InGaZnO4 quenched into the amorphous state at 3 K ps⁻¹, 13 O atoms (those within 4 Å of the defect) at an O vacancy holding one H (charge +1; as H on metal; the missing O was bonded to 1 In, 1 Ga and 2 Zn; nearest metals Zn at 1.8 Å, In at 2.2 Å, Zn at 2.3 Å, Zn at 3.0 Å and Ga at 3.1 Å) by DFT (r2SCAN) (remark: not checked against measurements; a learned potential made the glass; without the cell's charged background, about 0.2 eV higher per unit of positive charge) -> mean initial-state O 1s binding-energy shift (relative to the same atoms without the defect) -0.03 eV